DFT results

[r2SCAN+rVV10] C3H3O3N2Br [P21/m]: hole mass parallel to the c-axis = 1.7 mₑ, mh* (∥ b) = 2.4 mₑ
[r2SCAN+rVV10] Ag2PbMgCl6 [R3]: m* of holes parallel to the (001) plane = 2.5 mₑ, hole mass parallel to the c-axis = 1.9 mₑ
[r²SCAN] ZrCaO3 [R-3c]: m* of holes parallel to the (001) plane = 2.4 mₑ, hole mass parallel to the c-axis = 1.5 mₑ
[r2SCAN+rVV10] InTl4Br7 [C2/m]: hole effective mass along a direction 6° from [10−1] = 0.63 mₑ, hole effective mass along a direction 17° from [101] = 3.7 mₑ, mh* (∥ b) = 4.2 mₑ
[r2SCAN+rVV10] YCsGeS3 [P21/m]: mh* (∥ b) = 0.40 mₑ, m*h (∥ [101]) = 1.7 mₑ, hole effective mass along a direction 14° from [10−1] = 47 mₑ
[r²SCAN] CsPN2 [C2/c]: hole mass parallel to the c-axis = 0.81 mₑ, effective hole mass mh along the reciprocal axis a* = 6.6 mₑ
[r2SCAN+rVV10] NbHTeSe [R3m]: m* of holes parallel to the (001) plane = 0.75 mₑ, hole mass parallel to the c-axis = 1.1 mₑ
[r²SCAN] Ga11O15N [P1]: mh* (17° from a*) = 1.4 mₑ, hole effective mass along a direction 13° from [1−11] = 5.4 mₑ, hole effective mass along a direction 22° from [011] = 45 mₑ
[r²SCAN] SbO3H [Fdd2]: m*h,a = 8.3 mₑ, mh* (∥ b) = 8.4 mₑ, hole mass parallel to the c-axis = 8.8 mₑ
[r2SCAN+rVV10] S2O6I2F2 [P212121]: mh* (∥ b) = 4.8 mₑ, m*h,a = 23 mₑ
[r2SCAN+U] V3Tl2LiF12 [R-3m]: m* of holes parallel to the (001) plane = 3.7 mₑ
[r2SCAN+U] IrFeCu2O4 [P-3m1]: m* of holes parallel to the (001) plane = 2.3 mₑ, hole mass parallel to the c-axis = 18 mₑ
[r2SCAN+U] NiMgF5 [C2/c]: hole eff. mass (8° from c) = 2.6 mₑ, mh* (∥ b) = 4.9 mₑ, mh* (8° from a*) = 13 mₑ
[r2SCAN+rVV10] Y2BaTe4 [Cmcm]: hole mass parallel to the c-axis = 0.41 mₑ, mh* (∥ b) = 1.0 mₑ, m*h,a = 1.1 mₑ
[r2SCAN+rVV10] K2TeCl4 [I4/mmm]: m* of holes parallel to the (001) plane = 3.6 mₑ, hole mass parallel to the c-axis = 2.2 mₑ
[r²SCAN] K2CdSe2O6 [R-3m]: m* of holes parallel to the (001) plane = 6.5 mₑ, hole mass parallel to the c-axis = 42 mₑ
[r2SCAN+U] Nb2FeSr3O9 [P-1]: m*h (∥ [101]) = 2.3 mₑ
[r2SCAN+rVV10] NbCuCs2Se4 [Fddd]: m*h,a = 0.94 mₑ, mh* (∥ b) = 6.2 mₑ, hole mass parallel to the c-axis = 22 mₑ
[r2SCAN+U] WMnLaRbO6 [P21]: hole effective mass along a direction 13° from [101] = 5.0 mₑ, mh* (∥ b) = 7.2 mₑ, mh at 22° to [100] = 15 mₑ
[r²SCAN] InS [Pnnm]: m*h,a = 0.38 mₑ, hole mass parallel to the c-axis = 0.72 mₑ, mh* (∥ b) = 1.2 mₑ
[r²SCAN] fransoletite (Ca3Be2(HPO4)2(PO4)2·4H2O): hole mass parallel to the c-axis = 6.0 mₑ, mh* (∥ b) = 25 mₑ
[r²SCAN] NaLi3N4O12 [R32]: m* of holes parallel to the (001) plane = 22 mₑ
[r2SCAN+U] W2Y2O7 [C2/m]: effective mass of holes at 19° to the ab-plane normal = 1.7 mₑ, mh* (∥ b) = 6.9 mₑ
[r2SCAN+rVV10] Os2K4OCl10 [I4/mmm]: m* of holes parallel to the (001) plane = 1.6 mₑ